Calculated properties

Mg3B2N4 in C222, (110) surface
functional: r²SCAN
remark: may be polar
specific surface energy: 1.16 J/m^2

MgCaCl4 in P2/m
functional: r2SCAN+rVV10
E_form: -2.49 eV per atom

Fe5B4O12 in P-1
functional: r2SCAN+U
ΔG(*OH): 0.65 eV

LiCa6Cu5BiP5 in P-62m
functional: r2SCANh
magnetic moment per atom: 0.00 μ_B/atom

In3BiTe2 in I4/mmm
functional: r2SCAN+rVV10
theoretical band gap E_g: 0.00 eV

Cu3As in P63/mmc, (11-20) surface
functional: r²SCAN
remark: perhaps lowered by a distortion
specific surface energy: 0.80 J/m^2

MoV7Ni8Sr2Ba2O32 in C2
functional: r2SCAN+U
largest atomic magnetic moment: 1.68 Bohr magnetons
magnetization: 0.00 T
E(lowest non-FM order) − E(FM): -7 meV per magnetic atom

Ta4Bi5AgO18 in Pmc21, (111) surface plane
functional: r²SCAN
specific surface energy: 0.95 J/m^2